AM05 gives Mg4NbS5 (I4/m, tetragonal) a mean density of states in a window of roughly ±0.4 eV centred on EF of 0.467 states/eV per atom.

DFT-r2SCAN gives Li2Ga2SeTe3 (C2) an orientationally averaged effective hole mass (harmonic average) of 0.399 m_e, a modulus of rigidity (Hill average) of 15.77 GPa, an E_VRH of 40.61 GPa, a Poisson's ratio νH in the Hill approximation of 0.288 and an aggregate compressional wave velocity VP of 3.422 km/s.